First-principles data

B2GP-PLYP-D3(BJ)//ωB97X-D3(BJ) run on gaseous Ni(Me-amd)2, name: bis(N,N'-dimethylacetamidinato)nickel finished: relative electronic energy of the triplet (singlet = 0) = 0.37 eV
PBE0-D3(BJ)//ωB97X-D3(BJ) run on gaseous Pd(OH)(dmap), name: (1-dimethylamino-2-propoxo)(hydroxo)palladium finished: relative electronic energy of the triplet (singlet = 0) = 0.35 eV